compound & symmetry & case & functional & remark & result \\
\hline
monoclinic HfO2 & - & In-for-Hf substitution adjacent to an interstitial Cu atom (In(Hf)–Cu(i)), charge -1, spin 1/2, about C1 symmetry, nucleus: O with 1 Cu at 1.97 Å, 2 Hf at 2.07 to 2.12 Å and 1 In at 2.20 Å, 1.97 Å from the atom with the most spin & DD-PBE0 on HSE06 geometries & this charge is never the stable one & ¹⁷O isotropic hyperfine coupling constant -30.6 MHz; A_dip(¹⁷O) (A∥ = A_iso + 2A_dip) -13.0 MHz; ¹⁷O quadrupolar coupling constant CQ -2.31 MHz; spin density integrated over the atom's Voronoi cell 0.077 electrons \\
θ-Al2O3 & C2/m & Mg-for-Al substitution (Mg(Al)), charge 0, spin 1/2, on the Al site with 6 O at a mean 1.93 Å, about C1 symmetry, nucleus: O with 2 Al at 1.83 to 1.96 Å and 1 Mg at 2.12 Å, with the most spin & HSE06 & HSE06, which gave the structure, may spread the hole too far & ¹⁷O isotropic hyperfine coupling constant -50.2 MHz; A_dip(¹⁷O) (A∥ = A_iso + 2A_dip) -121 MHz; ¹⁷O quadrupolar coupling constant CQ -13.7 MHz; quadrupole asymmetry parameter 0.32; spin density integrated over the atom's Voronoi cell 0.799 electrons; Ns↑ − Ns↓ in the atom's PAW sphere 0.012 electrons \\
monoclinic ZrO2 & P21/c & La on Zr's site next to Nb on Zr's site, charge -1, spin 1/2, about C1 symmetry, nucleus: O with 1 Nb at 2.15 Å and 3 Zr at 2.16 to 2.27 Å, 2.15 Å from the atom with the most spin & DD-PBE0 on HSE06 geometries & - & ¹⁷O isotropic hyperfine coupling constant 1.42 MHz; A_dip(¹⁷O) (A∥ = A_iso + 2A_dip) -3.04 MHz; ¹⁷O quadrupolar coupling constant CQ -1.03 MHz; spin density integrated over the atom's Voronoi cell 0.026 electrons \\